Computed values

Formula; Symmetry; Method; Remark; E_mix (ref. BaLu2O4 and PbLu2O4, both Cmcm) [meV per atom]
BaPbLu4O8; Amm2; optB86b-vdW; doubtful: it includes the strain energy of another functional's geometry; 0.114